Calculated properties

At the HSE06 level, InGa5P2As4 (space group No. 156) shows a calculated smallest direct gap of 0.949 eV.